First-principles data

crystal & symmetry & case & method & formation energy [eV per atom] & experimental value \\
\hline
La2O7Si2 & P-1, triclinic & - & r2SCAN & -3.4 & - \\
C5Hf6Sn2 & R-3m, rhombohedral & - & r²SCAN+rVV10 & -0.9 & - \\
Fe8Co2Si & C2/m & - & r2SCAN & -0.1 & - \\
MnSc2O4 & Fd-3m & - & r²SCAN+U+rVV10 & -3.4 & - \\
GaLa2Se & Cmcm, orthorhombic & - & PBEsol & -1.3 & - \\
GdNi4Si & Cmmm & - & PBEsol & -0.6 & - \\
defect chalcopyrite CdAl2Te4 & I-4 & - & r²SCAN+rVV10 & -0.6 & - \\
BaC4GeSc4Zr2 & P2_1/m, monoclinic & - & r2SCAN & -0.7 & - \\
Ca2Se5Y2 & P-3m1, trigonal & - & r²SCAN+rVV10 & -2.2 & - \\
S24SnV16 & P-1, triclinic & - & PBEsol & -1.1 & - \\
CoNi2Si & P4/mmm, tetragonal & - & r2SCAN & -0.3 & - \\
NbRh3Ga2 & P4/mmm & - & r2SCAN & -0.7 & - \\
Hf3La2Te2 & I4/mmm, tetragonal & - & r2SCAN & -0.9 & - \\
GeHfNa2O5 & P2_1/c, monoclinic & - & r²SCAN+rVV10 & -2.6 & - \\
ordered In0.5Al0.5As & Pna2_1, orthorhombic & - & r2SCAN & -0.5 & - \\
α-PbO2-type O2Sn & Pbcn, orthorhombic & non-spin-polarized & r²SCAN+rVV10 & -1.9 & O2Sn (tetragonal, P42/mnm): formation enthalpy = -577.6 kJ/mol (298.15 K) \\